Computed values

[r2SCAN meta-GGA] cubic sodium monosulfide, (111)-oriented surface, slab thickness = 7.5 Å: surface energy = 0.30 J/m2
[DFT (PBEsol)] Pd4S in P-421c, (100) surface, 7.7 Å film: surface energy = 1.57 J/m2
[MACE-MPA-0 (machine-learned potential)] CdO (cadmium monoxide) in Fm-3m, (110)-oriented surface, slab thickness = 8.5 Å: surface energy = 1.11 J/m2; vs lab value: CdO (Fm-3m): mean surface energy 0.5 J/m² (rough surface enthalpy from heat of dissolution of powder, heat of solution calorimetry)
[rev-vdW-DF2] zinc-blende InSb in F-43m, (110) surface, 11.5 Å film (remark: doubtful: it includes the strain energy of another functional's geometry): surface energy = 0.48 J/m2
[DFT (PBE)] InAl2Sb3 in P3m1, (11-20)-oriented surface, slab thickness = 6.7 Å: surface energy = 0.48 J/m2
[PET-MAD-S 1.6 (machine-learned potential)] GaAlSb2 in Cm, (010)-oriented surface, slab thickness = 11.2 Å: surface energy = 0.34 J/m2
[DFT (PBE)] In2NP in P3m1, (11-20)-oriented surface, slab thickness = 3.9 Å: surface energy = 0.35 J/m2
[TPSS] Ga2Al3P2As3 in Imm2, (100)-oriented surface, slab thickness = 7.9 Å (remark: doubtful: it includes the strain energy of another functional's geometry): surface energy = 0.72 J/m2
[r2SCAN meta-GGA] Ta2Se in P4/nmm, (100)-oriented surface, slab thickness = 6.7 Å (remark: doubtful: it includes the strain energy of another functional's geometry): surface energy = 2.03 J/m2
[DFT (PBEsol)] CdZnS2 in P3m1, (11-20)-oriented surface, slab thickness = 5.9 Å: surface energy = 0.41 J/m2
[DFT (PBE)] TiSnSe4 in Imma, (110) surface, 7.8 Å film (remark: doubtful: it includes the strain energy of another functional's geometry): surface energy = 0.18 J/m2
[DFT-LDA] WC-type molybdenum monophosphide, (11-20)-oriented surface, slab thickness = 6.4 Å: surface energy = 2.79 J/m2